rhombohedral BiCs₈O₁₂Pb₆Tl [R3]; HSE06; ΔHf -1.17 eV/atom
cubic AlFSc₃ [Pm3̄m]; a learned potential, on a structure that the potential relaxed and DFT didn't; MLIP-relaxed volume (no DFT relaxation) 17.48 Å3/atom; E_f (MLIP energy and geometry, not DFT-relaxed) -1.024 eV/atom; MLIP energy above competing phases (MLIP-relaxed structure, no DFT relaxation) 336 meV/atom